Simulation summary

Within GGA-PBEsol, Sn2SeTe [R-3m] (remark: without LO-TO splitting) is found to have a highest Γ-point phonon frequency of 147 cm⁻¹. ZnCd2S3 [Cmc21] was studied in r2SCAN meta-GGA (remark: without LO-TO splitting), where its highest Γ-point phonon frequency equals 315 cm⁻¹. La3Bi6SbAs2 [C2/m] (biaxial ε_∥ = -1%, (010) plane) was studied in r2SCAN meta-GGA (remark: without LO-TO splitting), where its highest Γ-point phonon frequency equals 128 cm⁻¹. Within SevenNet-0+D3(BJ) (machine-learned potential), AuBS2 [I-42d] (remark: without LO-TO splitting) is found to have a highest Γ-point phonon frequency of 547 cm⁻¹.